Calculated properties

At the DFT-r2SCAN level, Fe3GaSi2 [P6/mmm] shows a shear modulus of 98 GPa and an elastic modulus (E) of 241 GPa. According to G0W0 with spin-orbit coupling, AsInTeZn [Cc, monoclinic] has a calculated electronic band gap of 1.16 eV.